Calculated properties

harmonic transition-state theory on rev-vdW-DF2 predicts that cyclo[CCCHCH2CHCCHCH]_ad → CCHCH2CHCCHCHC_ad on the (111) surface of Pt (remark: this method missed its lab check on barriers) has a lg(k_fwd/s⁻¹) at 200 °C of 2.8, a lg(k_fwd/s⁻¹) at 300 °C of 4.7, a lg(k_fwd/s⁻¹) at 400 °C of 6.0 and a log10 k_r (s⁻¹) for the reverse reaction at 300 °C of -1.7.
HSE06-D3(BJ)//r2SCAN+rVV10 predicts that the etch step *Ta + *OH + HF(g) + H2O(g) → *Ta-F + H2O(g) + H2O(g) (HF turning OH into H2O, with H2O as the proton's relay) on amorphous Ta2O5 with 4.7 OH per nm² (at a site with one Ta that starts bonded to O at 1.88, O at 1.89, O at 1.90, O at 1.91 and O at 2.05 Å, 1.27 nm² cell) (remark: not checked against measurements; a better way to the gas may need less; one patch of a glass that a learned potential made; the saddle may be that of another motion; the surface is metastable, as it has a lower form) has an overall energy barrier (largest increase from any state to a subsequent one, including desorption) of 1.45 eV.
r²SCAN predicts that an O atom (bonded to 2 In and 1 Ga; to 3 In and 1 Ga without the defect; 3.40 Å from the defect) at an O vacancy (charge 0; the missing O was bonded to 4 In; nearest metals In at 1.6 Å, In at 2.2 Å, In at 2.2 Å, In at 2.6 Å and In at 3.6 Å) in amorphous In-Ga-O with In:Ga = 2:1 (remark: such values missed their lab check; a learned potential made the glass) has a ¹⁷O C_Q of 3.87 MHz and an asymmetry parameter η of the electric field gradient tensor of 0.35.
LAK + Landauer transport gives Zn at the Σ3(112)[1-10] symmetric tilt GB in fcc Ir (substitutional at Ir site, 2.76 solute atoms/nm²) (remark: the same calculation in r2SCAN missed its lab check on pure metals' clean boundaries; may not be converged) a solute-induced increase in specific grain boundary resistance of 0.216 fΩ m², a Sharvin-corrected specific resistance of 0.819 fΩ m², an average electron reflection coefficient of 61.7 % and a Landauer conductance per unit area of 0.7540 ×10¹⁵ S/m².
HSE06 at r2SCAN's lattice gives the (B_Be + B_Be) complex in wurtzite beryllia (charge 0, C1 symmetry, local vibrational mode: the 2nd highest of 2, shared by the defect's B and B) (remark: its lab check passed, but had no case like this; may lie within the host's longitudinal optical band) a harmonic frequency ω of 1106 1/cm.
r2SCAN+rVV10//rev-vdW-DF2 predicts that HI adsorbed on Ru(0001) precovered with 2.9 PF3 per nm² (1.02 nm² cell) (remark: the same calculation in rev-vdW-DF2 missed its lab check on clean surfaces) has an adsorption energy ΔE_ads (exothermic negative) of -1.16 eV.
ωB97M-V/SMD//B3LYP-D4 predicts that the aqueous Zr(OH)2F-OZr(OH)3 + H3PO4 reaction (Zr–O cleavage, ZrO2 cluster model) (pathway with the entering group first bound to the metal, at 1 M etchant with 3 more explicit waters) (remark: this method missed its lab check; includes the metal's uptake of water; the metal may hold too few waters; forms with a further bridge, which can be much lower, were left out) has a product complex (PC) electronic energy relative to infinitely separated reactants of -195.5 kJ mol⁻¹.
PBEsol on r2SCAN geometries gives vacancy-mediated rhodium diffusion in molybdenum hemicarbide (Mo2C) (Pbcn) (Mo-site substitution plus Mo vacancy, a < c < b cell convention) (remark: not checked against measurements; activation energies built on it missed their lab check) an energy barrier for migration parallel to [001] of 2.90 eV, an upper estimate of the hopping barrier for two-dimensional migration within the (010) plane of 2.93 eV and an upper bound on the migration barrier for three-dimensional diffusion of 2.98 eV.